Calculated properties

Sr₂CoO₂Cl₂ [#139]
functional: r2SCAN
formation energy: -2.4 eV atom⁻¹

Cd₂Sn₂BiAs₃ [#5]
functional: PET-MAD-S 1.6 (machine-learned potential)
formation energy: -0.1 eV atom⁻¹

CdZn₄Se₅ [#160]
functional: r2SCAN
formation energy: -0.8 eV atom⁻¹

Sc2ZrIn [P4/mmm]
functional: mBEEF
formation energy: -0.3 eV atom⁻¹

Heusler MnCo₂Sb
functional: PBEsol
formation energy: -0.1 eV atom⁻¹

Rh₃Zn [#123]
functional: r2SCAN
formation energy: -0.2 eV atom⁻¹

CaPtSiGe₂ [#107]
functional: PET-OMat-S (machine-learned potential)
formation energy: -0.6 eV atom⁻¹

Ti2Nb2CN3 [P4mm]
functional: r2SCAN
formation energy: -1.4 eV atom⁻¹

AgIn₂ [#129]
functional: r2SCAN
formation energy: 0.0 eV atom⁻¹

Hf₅Mg [#123]
functional: LDA
formation energy: 0.0 eV atom⁻¹

Mg₃Sr [#225]
functional: r2SCAN-L
formation energy: 0.0 eV atom⁻¹

V6SnGe [Pm-3]
functional: RPA@r2SCAN
formation energy: -0.3 eV atom⁻¹